Computed values

When Se on Si's site next to interstitial O in diamond cubic Si (Fd-3m) (charge +1, spin 1/2, about Cs symmetry, nucleus: Si with 4 Si at 2.35 to 2.36 Å, 3.7 Å from the atom with the most spin, mean of 2 alike) is calculated with DD-PBE0 on HSE06 geometries (remark: probably depends on the cell's size), the net spin on the atom (in its Voronoi cell) is 0.014 electrons.
When the complex formed by a substitutional Al impurity at the Ge site and a substitutional Si impurity at the Ge site in α-quartz germanium oxide (charge -1, C1 symmetry, local vibrational mode: the highest of 11, mainly a stretch of O-Si) is calculated with PBEsol at r2SCAN's lattice (remark: its lab check passed, but had no case like this), the harmonic wavenumber is 1065 cm-1.
We ran harmonic transition-state theory on rev-vdW-DF2 on *N2H4 → *NH2NH + *H on NH*-precovered Mo(321), 12.6 NH* nm⁻² (periodic surface cell of 1.11 square nanometres) (remark: this method missed its lab check on clean surfaces' barriers; any barrier to entering the layer is left out) and found that its log10 of the reaction probability per collision from the gas (300 °C, if the layer doesn't block it) is -0.1.
We ran HSE06 on interstitial Ga atom in the vicinity of the a-HfO2/a-In3GaZn2O8 interface (0.0 Å into the amorphous In3GaZn2O8 from interface 2, bonded to 4 O at charge +3, bonded to 1 Ga + 3 O at charge +1, Fermi level at the VBM of amorphous In3GaZn2O8, against α-Ga) (remark: one site in one model; includes a wider rearrangement of the stack; not converged with the cell's size; a hybrid's energy for a metal is a doubtful reference; not checked against measurements) and found that its formation energy (charge +3) is -7.30 eV, its formation energy (charge +2) is -3.23 eV and its formation energy (charge +1) is -1.06 eV.
We ran DD-PBE0 on HSE06 geometries on a substitutional Os impurity at the Al site in 2H-aluminum nitride (charge +3, spin 1, about C3v symmetry, nucleus: Al with 4 N at 1.86 to 2.01 Å, 3.23 Å from the atom with the most spin, mean of 3 alike) (remark: the isotropic part lacks core polarization) and found that its isotropic ²⁷Al hyperfine coupling a is 2.27 MHz and its axial ²⁷Al hyperfine coupling b (A∥ = a + 2b) is 1.67 MHz.
When the reaction Ru(CH2CHCHCH2)(PhEt)* → Ru(CH2CHCHCH)(PhEt)* + H* on Ru(0001) precovered with 10.1 H per nm² (1.59 nm² cell, PhEt: ethylbenzene) is calculated with harmonic transition-state theory on RPBE//rev-vdW-DF2 (remark: an adsorbate's ring lies on the surface, and has nearly left its metal; the search may have missed a lower arrangement of the layer; may be too fast, as any rise to the separated fragments isn't counted), the log10 of the forward rate constant in s⁻¹ (200 °C) is 4.6, the log10 of the forward rate constant in s⁻¹ (300 °C) is 5.9 and the log10 of the forward rate constant in s⁻¹ (400 °C) is 6.9.
When Te_Se–V_Se complex with both defects in the same Se plane of free-standing monolayer 2H-WSe2 is calculated with dielectric-dependent range-separated hybrid r2SCAN, the most stable charge with Fermi level in mid gap is 0.00 e, the highest stable charge is 0.00 e and the lowest stable charge is -1 e.
We ran r2SCAN on Be/Ti co-substituted GaN in the layered hexagonal phase, kept flat, with cation-site fractions of 12.5% and 12.5%, respectively (unstressed, disorder represented by a single Ga36Be6Ti6N48 quasirandom cell) (remark: the same calculation in HSE06 missed its lab check) and found that its calculated band gap (counting any defect levels) is 1.51 eV.
When a Si dangling bond (backed by two Si and one O) near the interface of Al2O3 on Si(001) (0.6 Å into the Si from interface 1, the upper (001) face of Si against Al2O3, total charge -1, reaction: Si-H → H in one of that atom's back bonds) is calculated with r2SCAN (remark: one path at one site in one model; a carrier stays in the bands, so the reacting atoms have another charge; the same calculation in HSE06 missed its lab check), the forward barrier is 1.98 eV, the reverse barrier is 0.06 eV and the reaction energy (final less initial state) is 1.92 eV.
When a S vacancy defect in zinc blende ZnS (F-43m) (total spin moment of 0 μB in the +2 charge state and 1 μB in the +1 charge state) is calculated with HSE06 + one-dimensional multiphonon theory (remark: one charge is never the lowest (negative U); from an extrapolated curve; near or past the s-wave limit, so it only shows fast capture; such values missed their lab check badly, and real capture can be far faster), the direct multiphonon capture cross-section at 300 K (electron capture at charge +2) is 6.8e-13 cm², the direct multiphonon capture cross-section at 150 K (electron capture at charge +2) is 3.7e-13 cm², the direct multiphonon capture cross-section at 450 K (electron capture at charge +2) is 7.4e-13 cm², the direct multiphonon capture coefficient at 300 K (electron capture at charge +2) is 1.8e-05 cm³/s and the activation energy of the capture cross-section near 300 K (electron capture at charge +2) is 0.01 eV.
We ran PBEsol ΔSCF on r2SCAN+rVV10 geometries on a C atom (in C7H9MgO3; bonded to H and 2 C; C-C 1.37 to 1.44 Å) of the adsorbed product of the step O-Mg(EtCp)* + O3 → O-Mg(EtCpO3)* (earlier: Mg(EtCp)2 binds at O-H and loses EtCp as EtCpH) on hydroxylated α-cristobalite SiO2(101) (single silanols, 4.9 OH/nm²) (coverage 0.61 × 10¹⁴ cm⁻²) (remark: its lab check passed, but had no case like this; the product may have lower forms) and found that its core-level C 1s binding energy (from the vacuum level of the adsorbate-free surface, calibrated to one measured line) is 290.07 eV.
When an O atom (neighbours Zn at 2.03 Å (which has 5 O), In at 2.04 Å (4 O), In at 2.13 Å (5 O); 2.52 Å from the defect) at an O vacancy (charge +2; the missing O was bonded to 3 In; nearest metals In at 2.2 Å, In at 2.3 Å, In at 2.6 Å, Ga at 3.3 Å and Zn at 3.7 Å) in low-density a-InGaZnO4 model with ρ = 4.75 g·cm⁻³ is calculated with r2SCAN with a full core hole (remark: such values missed their lab check; a learned potential made the glass; includes a lasting rearrangement of the glass), the shift of the onset of the O K-edge absorption (relative to the same atom without the defect) is -1.05 eV and the shift of the centroid of the O K-edge absorption (relative to the same atom without the defect) is -0.15 eV.
We ran PBEsol on rescaled r2SCAN geometries on a freestanding NW (wire axis ∥ [111], D = 1.26 nm) of intermetallic ScAl (Pm-3m) (38 atoms per unit cell, composition Al19Sc19) (remark: not checked against measurements; partly reconstructed from the ideal cut) and found that its excess energy over the bulk crystal (0 K) is 0.562 eV/atom and its excess energy per nominal surface area (0 K) is 1.50 J/m².
When Ta diffusion by exchange with a vacancy in intermetallic IrAl (Pm-3m) (occupying the Ir lattice site, associated with a missing Ir atom) is calculated with optB86b-vdW on r2SCAN geometries, the magnetic moment of Ta (at the transition state) is 0 μB.
We ran r2SCAN ΔSCF on r2SCAN+rVV10 geometries on an O atom (bonded to C, and to Zr of the surface; O-C 1.29 Å, O-surface Zr 2.16 Å) of intact adsorbed CoCp(CO)2 on bare monoclinic ZrO2(-111) (coverage 0.75 per nm²) (remark: its lab check passed, but had no case like this; less sure, as electrons probably drifted into a level that the hole pulls down) and found that its core-level O 1s binding energy (from the vacuum level of the adsorbate-free surface, calibrated to one measured line) is 536.03 eV, its core-level O 1s binding-energy shift (relative to the substrate's own line) is 0.88 eV and its final-state (screening) part of the O 1s shift (relative to the substrate's own line) is 0.62 eV.
When a substitutional Ag impurity at the Mg site in B1 magnesia (total spin moment of 1 μB in the +2 charge state and 2 μB in the +1 charge state) is calculated with HSE06 (remark: the carrier changes its orbital on the way; such barriers missed their lab check, and real ones can be far lower), the classical capture barrier from the configuration-coordinate curves (hole capture at charge +1) is 0.14 eV and the Marcus capture barrier (hole capture at charge +1) is 0.15 eV.
We ran HSE06 on r2SCAN geometries on an O atom (bonded to 1 In, 1 Ga and 1 Zn; 2.71 Å from the defect) at interstitial H (charge +1; as a hydroxyl; nearest metals Zn at 2.3 Å, Ga at 2.5 Å, Zn at 2.5 Å, In at 2.7 Å and Ga at 2.9 Å) in amorphous In-Ga-Zn-O (In:Ga:Zn = 2:1:2) (remark: such values missed their lab check; a learned potential made the glass) and found that its quadrupole coupling C_Q of ¹⁷O is 4.89 MHz.
When Y on Zr's site next to a vacancy of O in HfZrO4 (Pc) (polar orthorhombic phase, Hf and Zr in alternate (001) planes, charge 0, spin 1/2, on the O site with 1 Hf and 2 Zr at a mean 2.11 Å, about C1 symmetry, nucleus: O with 2 Zr at 2.10 to 2.36 Å and 2 Hf at 2.17 to 2.20 Å, 2.2 Å from the atom with the most spin) is calculated with DD-PBE0 on HSE06 geometries (remark: the sign means little, as η is near 1), the quadrupole coupling eQVzz/h of ¹⁷O is -0.87 MHz.
We ran r2SCAN on an H atom (of a hydroxyl; nearest O at 0.974 and 2.01 Å; its O has Ga at 1.92 Å (which has 4 O), Ga at 2.17 Å (5 O)) at interstitial H (charge -1; as a hydroxyl; nearest metals Ga at 2.5 Å, Ga at 2.8 Å, Ga at 2.8 Å, Ga at 2.8 Å and Zn at 3.2 Å) in amorphous Ga-Zn-O with Ga:Zn = 5:1 (remark: such values missed their lab check, which had only other elements; a learned potential made the glass; metals trap two of the electrons) and found that its quadrupole coupling C_Q of ²H is 0.267 MHz and its field-gradient asymmetry η is 0.09.
When the gas-phase dissociative electron attachment e⁻ + NbF4(OiPr) → NbF4 + OiPr⁻ is calculated with r2SCAN-D4//ωB97X-D3(BJ) (remark: not checked against measurements), the thermochemical threshold energy at 0 K is 2.40 eV.
When the reaction Al(CH3CH(CH2)CH3)(EtCp)* → Al(EtCp)* + CH3CH(CH2)CH3* on Al-terminated RuAl(100) is calculated with rev-vdW-DF2 (remark: this method missed its lab check), the activation barrier from the adsorbed reactant is 0.83 eV.
When a substitutional In impurity at the Mo site in molybdenum disilicide (I4/mmm) (rich limits from the elemental reference phases or the onset of spontaneous vacancy formation, neglecting secondary compound phases) is calculated with r2SCAN (remark: not checked against measurements; may not be converged with the cell's size), the solution energy (Mo-rich, In from bulk In) is 5.64 eV and the solution energy (Si-rich, In from bulk In) is 4.23 eV.
We ran HSE06 ΔSCF on r2SCAN+rVV10 geometries on an N atom (bonded to 2 C and Zr) of intact adsorbed ZrCp(NMe2)3 on bare (-111) surface of monoclinic HfO2 (coverage 0.76 × 10¹⁴ cm⁻²) (remark: its lab check passed, but had no case like this) and found that its core-level N 1s binding energy (from the vacuum level of the adsorbate-free surface, calibrated to one measured line) is 402.49 eV.
When Hf diffusion by exchange with a vacancy in Ti2AlN (titanium aluminum nitride) (P63/mmc) (occupying the Al lattice site, associated with a missing Al atom) is calculated with optB86b-vdW on r2SCAN geometries (remark: not checked against measurements; an upper bound; activation energies built on it missed their lab check), the migration barrier (within the (001) plane) is 0.77 eV and the top of the highest hop in which the guest moves (above the lowest guest-vacancy pair) is 0.49 eV.
We ran ωB97X-D3(BJ) on the pre-reaction complex for the gas-phase abstraction reaction GaF3 + GeH3 → GaF2 + GeH3F (spin doublet) and found that its Ga-F distance (bond that the reaction breaks) is 1.75 Å, its Ga-F Mayer bond order (bond that the reaction breaks) is 0.99, its Ge-F distance (bond that the reaction forms) is 3.40 Å and its Ge-F Mayer bond order (bond that the reaction forms) is 0.03.
When a one-layer AlGaS2Se sheet isostructural with α-In2Se3, atomic layers S-Al-Se-Ga-S counted from the bottom (AbCaB (6-fold/6-fold, centred middle anion) vs. polar phase with 4-fold metal at bottom, cell fixed at the polar one) is calculated with LDA (remark: not checked against measurements), the energy relative to the polar form is -115.44 meV per 5-atom cell.
When an O atom (neighbours Ga at 1.82 Å (which has 4 O), Zn at 1.94 Å (4 O), In at 2.13 Å (5 O)) in amorphous In-Ga-Zn-O (In:Ga:Zn = 2:3:1) (pristine, quenched model 5, 1 eV broadening, energies calibrated against the measured ZnO peak) is calculated with LAK with a full core hole on r2SCAN geometries (remark: such values missed their lab check; a learned potential made the glass), the onset of the O K-edge absorption (where the cross-section reaches 0.25 Mb) is 532.05 eV, the centroid of the O K-edge absorption (over 528 to 548 eV) is 538.40 eV, the peak energy of the O K-edge absorption (1st of 3 peaks) is 533.4 eV, the peak energy of the O K-edge absorption (2nd of 3 peaks) is 536.8 eV and the peak energy of the O K-edge absorption (3rd of 3 peaks) is 542.4 eV.
We ran r2SCAN+rVV10 on a top Ga atom (originally bonded to 5 F) carrying 1 NH3 on GaF3 (amorphous) (in-plane supercell area: 1.39 nm2) (remark: one site of one small amorphous model) and found that its Bader charge of the Ga atom is 2.11 e, its total Bader charge of the ligands is 0.21 e, its outward displacement of the Ga atom is 0.18 Å, its length of the Ga atom's shortest bond to the surface is 1.92 Å and its number of the Ga atom's remaining bonds to the surface is 3.
We ran ωB97M-V//ωB97X-D3(BJ) on gaseous Pd(NH2)(hfac) (name: amido(hexafluoroacetylacetonato)palladium) and found that its change in the cation's energy on relaxing from the neutral's geometry is -0.81 eV and its change in the anion's energy on relaxing from the neutral's geometry is -0.58 eV.
When the reaction Te(C2H5)2(g) → TeC2H5* + C2H5* (dissociative adsorption; TeC2H5 goes to the Ga atom and C2H5 to the P atom) at two bonded surface atoms (bare Ga and bare P) on clean GaP(110) (1.25 nm² cell) is calculated with HSE06-D3(BJ)//r2SCAN+rVV10 (remark: not checked against measurements), the adsorption energy before reaction (negative if bound) is -1.72 eV and the reaction energy (from the separated reactants to the product) is -2.22 eV.
We ran HSE06 on a N-on-O antisite defect in sinoite (disilicon dinitride oxide) (overall spin moment 2 μB when the defect charge is +1, 1 μB when it is 0, metastable arrangement when it is 0) (remark: the carrier changes its orbital on the way; such barriers missed their lab check, and real ones can be far lower) and found that its classical capture barrier from the configuration-coordinate curves (hole capture at charge 0) is 0.09 eV.
When an O atom (neighbours Ga at 1.82 Å (which has 4 O), In at 2.13 Å (5 O), Zn at 2.21 Å (5 O), In at 2.45 Å (6 O)) in amorphous In-Ga-Zn-O (In:Ga:Zn = 2:1:1) (pristine, quenched model 5, 1 eV broadening, energies calibrated against the measured ZnO peak) is calculated with r2SCAN with a full core hole (remark: not checked against measurements; a learned potential made the glass), the peak cross-section of the O K-edge absorption (1st of 4 peaks) is 0.91 Mb, the peak cross-section of the O K-edge absorption (2nd of 4 peaks) is 0.86 Mb, the peak cross-section of the O K-edge absorption (3rd of 4 peaks) is 0.81 Mb and the peak cross-section of the O K-edge absorption (4th of 4 peaks) is 0.34 Mb.